* GaRe$_{3}$ (space group I4/mmm): GGA-PBEsol calculated band gap 0.00 eV